Computed values

At the r2SCAN meta-GGA level, cubic perovskite BaNpO3 shows a formation energy per atom of -3.39 eV per atom.
At the r2SCAN meta-GGA level, ZnBe2S3 [Fdd2] shows a formation energy per atom of -1.12 eV per atom.
According to r2SCAN meta-GGA, titanium aluminium carbide 312 MAX phase has a formation energy per atom of -0.88 eV per atom.
At the r2SCAN+rVV10 level, TaNb2Te6 [C2/m] shows a formation energy per atom of -0.50 eV per atom.
At the r2SCAN+rVV10 level, Y3HgTe2 [Immm] shows a formation energy per atom of -1.25 eV per atom.
According to r2SCAN+rVV10, alpha-yttrium sulfofluoride [P4/nmm] has a formation energy per atom of -3.40 eV per atom.
According to r2SCAN meta-GGA, Ta2AlC MAX phase [P63/mmc] has a formation energy per atom of -0.59 eV per atom.
According to r2SCAN+rVV10, zirconium tin carbide MAX phase [P6_3/mmc] has a formation energy per atom of -0.92 eV per atom.
At the r2SCAN meta-GGA level, Li2ThPt2 [R-3m] shows a formation energy per atom of -0.90 eV per atom.
According to r2SCAN meta-GGA, ordered Ni3Ge0.5Si0.5 [P4/mmm] has a formation energy per atom of -0.34 eV per atom.
At the r2SCAN meta-GGA level, Ta3SiN4 [Pm-3m] shows a formation energy per atom of -0.53 eV per atom.
At the r2SCAN meta-GGA level, Ni8SiP2 [P-3] shows a formation energy per atom of -0.46 eV per atom.
At the r2SCAN meta-GGA level, strontium dialuminate (SrAl4O7) [C2/c] shows a formation energy per atom of -3.32 eV per atom.
At the r2SCAN meta-GGA level, Co6AlGe [P4/mmm] shows a formation energy per atom of -0.14 eV per atom.
At the r2SCAN meta-GGA level, InZr3N2 [P6_3/mmc] shows a formation energy per atom of -1.44 eV per atom.
At the r2SCAN meta-GGA level, YTa2N4 [Cmcm] shows a formation energy per atom of -1.57 eV per atom.
According to r2SCAN meta-GGA, Hf6CN5 [C2/m] has a formation energy per atom of -1.79 eV per atom.
At the r2SCAN meta-GGA level, Ca2YO3 [Immm] shows a formation energy per atom of -3.13 eV per atom.
According to GGA-PBEsol, Sr2PdSn6 [Cmce] has a formation energy per atom of -0.52 eV per atom.
According to r2SCAN+rVV10, calcite (calcium carbonate) has a formation energy per atom of -2.47 eV per atom. In the lab, CaCO3 (R-3c) shows a formation enthalpy of -1206.9 kJ/mol (calcite, 298 K).
According to r2SCAN meta-GGA, Ba2Nb5O9 [P4/mmm] has a formation energy per atom of -2.83 eV per atom.
At the r2SCAN meta-GGA level, Ca2Hg [Pnma] shows a formation energy per atom of -0.45 eV per atom. In experiments on it, the formation enthalpy is -120 kJ/mol (298 K, Knudsen effusion mass spectrometry).
According to r2SCAN meta-GGA, ZrNiGe [Pnma] has a formation energy per atom of -0.82 eV per atom.
At the r2SCAN meta-GGA level, YCu4Al2 [I4/mmm] shows a formation energy per atom of -0.37 eV per atom.
At the r2SCAN meta-GGA level, BaTe2O6 [Cmcm] shows a formation energy per atom of -1.68 eV per atom.
According to r2SCAN meta-GGA, CaPdCu4 [P-6m2] has a formation energy per atom of -0.25 eV per atom.
According to r2SCAN meta-GGA, Ti6InSb [Pm-3] has a formation energy per atom of -0.32 eV per atom.
At the r2SCAN meta-GGA level, Y4In2O [I4/mmm] shows a formation energy per atom of -1.30 eV per atom.
At the r2SCAN+rVV10 level, RaGeS3 [P21/c] shows a formation energy per atom of -1.32 eV per atom.
At the r2SCAN meta-GGA level, CrBO3 [R-3c] shows a formation energy per atom of -2.52 eV per atom.
According to r2SCAN meta-GGA, AlTi4N3 MAX phase has a formation energy per atom of -1.64 eV per atom.
At the r2SCAN meta-GGA level, Y3InO6 [Ia-3] shows a formation energy per atom of -3.34 eV per atom.